DFT results

2H-MoS2, C_S–Re_Mo center, 2H stacking, cell parameters taken from experiment, defect charge -1 / r2SCAN (remark: such values missed their lab check, which had only other elements) / initial-state Mo 3d binding-energy shift from the perfect crystal (mean over 2 atoms 2.4 Å from the defect's centre): -0.61 eV / initial-state S 2p binding-energy shift from the perfect crystal (one atom 2.4 Å from the defect's centre): -0.38 eV / initial-state S 2p binding-energy shift from the perfect crystal (mean over 2 atoms 2.6 Å from the defect's centre): -0.29 eV / initial-state S 2p binding-energy shift from the perfect crystal (mean over 2 atoms 3.2 Å from the defect's centre): -0.27 eV / initial-state Mo 3d binding-energy shift from the perfect crystal (mean over 2 atoms 3.3 Å from the defect's centre): -0.30 eV / initial-state S 2p binding-energy shift from the perfect crystal (mean over 2 atoms 3.4 Å from the defect's centre): -0.49 eV